DFT results

formula, system, theory, remark, result
oxygen vacancy in 2:1:3 amorphous In-Ga-Zn oxide (In:Ga:Zn cation ratio), "realization no. 7 of the 162-atom cell, electron chemical potential at the CBM, atomic reference ½O2", HISS, a learned potential made the glass; not checked against measurements, formation energy at the most stable site in charge state +2 3.45 eV; formation energy at the most stable site in charge state 0 2.99 eV
interstitial H in amorphous In-Ga-Zn oxide (In:Ga:Zn = 2:1:1), "171-atom sample no. 4, Fermi level at the conduction band minimum, against ½H2", HISS, a learned potential made the glass; not checked against measurements; includes a lasting rearrangement of the glass, "formation energy at the energetically preferred site for a hydroxyl beside a pair of trapped electrons, net charge -1 -0.25 eV"
interstitial H in a-InGaZnO4 cooled at a rate of 270 K ps⁻¹, "realization no. 3 of the 168-atom cell, electron chemical potential at the CBM, atomic reference ½H2", DD-PBE0, a learned potential made the glass; not checked against measurements, "formation energy at the most stable site in charge state +1 -1.00 eV; formation energy at the energetically preferred site for net charge -1, taking only the hydride form for the -1 state 0.24 eV"
an O vacancy in amorphous Ga-Zn oxide (Ga:Zn = 1:5), "150-atom sample no. 2, Fermi level at the conduction band minimum, against ½O2", HSE06 (relaxed in HSE06), a learned potential made the glass; not checked against measurements, formation energy at the most stable site in charge state +2 2.75 eV
interstitial H in amorphous In-Zn-O with an In/Zn atomic ratio of 5/1, "realization no. 6 of the 174-atom cell, electron chemical potential at the CBM, atomic reference ½H2", r2SCAN, a learned potential made the glass; not checked against measurements, "formation energy at the most stable site in charge state +1 -1.76 eV; formation energy at the energetically preferred site for net charge -1, taking only the hydride form for the -1 state 1.12 eV"
O-vacancy defect in an a-Ga-Zn-O film composition of Ga:Zn = 2:1 (atomic), "realization no. 6 of the 168-atom cell, electron chemical potential at the CBM, atomic reference ½O2", HSE06 (relaxed in HSE06), a learned potential made the glass; not checked against measurements, formation energy at the most stable site in charge state +2 3.93 eV
oxygen vacancy in 3:1:2 amorphous In-Ga-Zn oxide (In:Ga:Zn cation ratio), "realization no. 6 of the 168-atom cell, electron chemical potential at the CBM, atomic reference ½O2", r2SCAN, a learned potential made the glass; not checked against measurements; corrected for the glass's own relaxation, formation energy at the most stable site in charge state 0 2.59 eV
an O vacancy in amorphous In-Ga-Zn oxide (In:Ga:Zn = 1:4:1), "174-atom sample no. 4, Fermi level at the conduction band minimum, against ½O2", r2SCAN, a learned potential made the glass; not checked against measurements, formation energy at the most stable site in charge state +2 2.70 eV; formation energy at the most stable site in charge state 0 2.76 eV
interstitial H in amorphous In-Ga-O with an In/Ga atomic ratio of 2/1, "mean over samples, EF = Ec, versus ½H2", r2SCAN, a learned potential made the glass; not checked against measurements, "formation energy at the most stable site in charge state +1 -1.42 eV; formation energy at the energetically preferred site for net charge -1, taking only the hydride form for the -1 state 1.15 eV"
oxygen vacancy in 5:1:3 amorphous In-Ga-Zn oxide (In:Ga:Zn cation ratio), "realization no. 3 of the 168-atom cell, electron chemical potential at the CBM, atomic reference ½O2", HSE06 (relaxed in HSE06), a learned potential made the glass; not checked against measurements, formation energy at the most stable site in charge state +2 1.49 eV; formation energy at the most stable site in charge state 0 2.67 eV
H interstitial in amorphous In-Ga-Zn-O (In:Ga:Zn = 10:1:1), "realization no. 6 of the 177-atom cell, electron chemical potential at the CBM, atomic reference ½H2", HISS, a learned potential made the glass; not checked against measurements; includes a lasting rearrangement of the glass, "formation energy at the energetically preferred site for a hydroxyl beside a pair of trapped electrons, net charge -1 1.32 eV"
O-vacancy defect in an a-In-Ga-O film composition of In:Ga = 3:1 (atomic), "realization no. 8 of the 180-atom cell, electron chemical potential at the CBM, atomic reference ½O2", DD-PBE0, a learned potential made the glass; not checked against measurements; corrected for the glass's own relaxation, formation energy at the most stable site in charge state +2 1.72 eV
H interstitial in amorphous In-Ga-Zn-O (In:Ga:Zn = 2:2:1), "realization no. 4 of the 168-atom cell, electron chemical potential at the CBM, atomic reference ½H2", HSE06, a learned potential made the glass; not checked against measurements; includes a lasting rearrangement of the glass, "formation energy at the energetically preferred site for a hydroxyl beside a pair of trapped electrons, net charge -1 -0.74 eV"
interstitial H in amorphous In-Ga-O with an In/Ga atomic ratio of 1/1, "realization no. 5 of the 180-atom cell, electron chemical potential at the CBM, atomic reference ½H2", HISS, a learned potential made the glass; not checked against measurements, "formation energy at the most stable site in charge state +1 -0.80 eV; formation energy at the energetically preferred site for net charge -1, taking only the hydride form for the -1 state 0.35 eV"
H interstitial in amorphous In-Ga-Zn-O (In:Ga:Zn = 1:3:2), "realization no. 6 of the 168-atom cell, electron chemical potential at the CBM, atomic reference ½H2", HSE06, a learned potential made the glass; not checked against measurements, "formation energy at the most stable site in charge state +1 -0.51 eV; formation energy at the energetically preferred site for net charge -1, taking only the hydride form for the -1 state 0.42 eV; formation energy at the energetically preferred site for a hydroxyl beside a pair of trapped electrons, net charge -1 0.10 eV"
O-vacancy defect in an a-In-Zn-O film composition of In:Zn = 1:5 (atomic), "mean over samples, EF = Ec, versus ½O2", HISS, a learned potential made the glass; not checked against measurements, formation energy at the most stable site in charge state +2 2.72 eV; formation energy at the most stable site in charge state 0 2.83 eV
H interstitial in amorphous In-Ga-Zn-O (In:Ga:Zn = 1:3:6), "realization no. 4 of the 154-atom cell, electron chemical potential at the CBM, atomic reference ½H2", r2SCAN, a learned potential made the glass; not checked against measurements, "formation energy at the most stable site in charge state +1 -0.88 eV; formation energy at the energetically preferred site for net charge -1, taking only the hydride form for the -1 state -0.05 eV"
interstitial H in amorphous Ga-Zn-O with an Ga/Zn atomic ratio of 1/2, "realization no. 6 of the 156-atom cell, electron chemical potential at the CBM, atomic reference ½H2", r2SCAN, a learned potential made the glass; not checked against measurements, "formation energy at the most stable site in charge state +1 -0.77 eV; formation energy at the energetically preferred site for net charge -1, taking only the hydride form for the -1 state 0.04 eV"
O-vacancy defect in an a-In-Ga-O film composition of In:Ga = 1:5 (atomic), "realization no. 4 of the 180-atom cell, electron chemical potential at the CBM, atomic reference ½O2", r2SCAN, a learned potential made the glass; not checked against measurements; corrected for the glass's own relaxation, formation energy at the most stable site in charge state +2 2.79 eV
oxygen vacancy in 2:1:2 amorphous In-Ga-Zn oxide (In:Ga:Zn cation ratio), "mean over samples, EF = Ec, versus ½O2", HSE06 (relaxed in HSE06), a learned potential made the glass; not checked against measurements, formation energy at the most stable site in charge state +2 1.80 eV; formation energy at the most stable site in charge state 0 2.30 eV
interstitial H in amorphous In-W oxide (In:W = 14:1), "156-atom sample no. 1, Fermi level at the conduction band minimum, against ½H2", HISS, a learned potential made the glass; not checked against measurements; includes a lasting rearrangement of the glass, "formation energy at the energetically preferred site for a hydroxyl beside a pair of trapped electrons, net charge -1 0.30 eV"
H interstitial in amorphous In-Ga-Zn-O (In:Ga:Zn = 1:1:4), "realization no. 2 of the 156-atom cell, electron chemical potential at the CBM, atomic reference ½H2", HSE06, a learned potential made the glass; not checked against measurements, "formation energy at the most stable site in charge state +1 -1.25 eV; formation energy at the energetically preferred site for net charge -1, taking only the hydride form for the -1 state 0.76 eV"
amorphous In2O3 containing an H_i defect, "realization no. 1 of the 180-atom cell, electron chemical potential at the CBM, atomic reference ½H2", DD-PBE0, a learned potential made the glass; not checked against measurements, "formation energy at the most stable site in charge state +1 -1.34 eV; formation energy at the energetically preferred site for net charge -1, taking only the hydride form for the -1 state 1.08 eV"
oxygen vacancy in 4:1:1 amorphous In-Ga-Zn oxide (In:Ga:Zn cation ratio), "realization no. 6 of the 174-atom cell, electron chemical potential at the CBM, atomic reference ½O2", HISS, a learned potential made the glass; not checked against measurements, formation energy at the most stable site in charge state +2 2.52 eV; formation energy at the most stable site in charge state 0 2.49 eV
H interstitial in amorphous In-Ga-Zn-O (In:Ga:Zn = 4:2:3), "mean over samples, EF = Ec, versus ½H2", r2SCAN, a learned potential made the glass; not checked against measurements, "formation energy at the most stable site in charge state +1 -1.48 eV; formation energy at the energetically preferred site for net charge -1, taking only the hydride form for the -1 state 0.74 eV"
O-vacancy defect in an a-Ga-Zn-O film composition of Ga:Zn = 5:1 (atomic), "realization no. 3 of the 174-atom cell, electron chemical potential at the CBM, atomic reference ½O2", HSE06, a learned potential made the glass; not checked against measurements, formation energy at the most stable site in charge state 0 2.58 eV
O-vacancy defect in an a-Ga-Zn-O film composition of Ga:Zn = 1:1 (atomic), "realization no. 7 of the 162-atom cell, electron chemical potential at the CBM, atomic reference ½O2", DD-PBE0, a learned potential made the glass; not checked against measurements, formation energy at the most stable site in charge state +2 4.36 eV; formation energy at the most stable site in charge state 0 3.16 eV
oxygen vacancy in 1:1:2 amorphous In-Ga-Zn oxide (In:Ga:Zn cation ratio), "realization no. 3 of the 162-atom cell, electron chemical potential at the CBM, atomic reference ½O2", r2SCAN, a learned potential made the glass; not checked against measurements, formation energy at the most stable site in charge state +2 1.87 eV; formation energy at the most stable site in charge state 0 2.61 eV
interstitial H in amorphous In-Zn-O with an In/Zn atomic ratio of 1/2, "realization no. 7 of the 156-atom cell, electron chemical potential at the CBM, atomic reference ½H2", HSE06, a learned potential made the glass; not checked against measurements; includes a lasting rearrangement of the glass, "formation energy at the energetically preferred site for a hydroxyl beside a pair of trapped electrons, net charge -1 0.08 eV"
interstitial H in amorphous In-Zn oxide (In:Zn = 2:1), "168-atom sample no. 8, Fermi level at the conduction band minimum, against ½H2", r2SCAN, a learned potential made the glass; not checked against measurements; the trap may ionise in a larger cell, "formation energy at the energetically preferred site for a hydroxyl beside a pair of trapped electrons, net charge -1 0.54 eV"
O-vacancy defect in an a-In-Zn-O film composition of In:Zn = 1:1 (atomic), "realization no. 2 of the 162-atom cell, electron chemical potential at the CBM, atomic reference ½O2", r2SCAN, a learned potential made the glass; not checked against measurements, formation energy at the most stable site in charge state +2 1.45 eV; formation energy at the most stable site in charge state 0 2.31 eV
amorphous Ga2O3 containing an H_i defect, "mean over samples, EF = Ec, versus ½H2", HSE06 (relaxed in HSE06), a learned potential made the glass; not checked against measurements, "formation energy at the most stable site in charge state +1 -0.16 eV; formation energy at the energetically preferred site for net charge -1, taking only the hydride form for the -1 state 0.10 eV"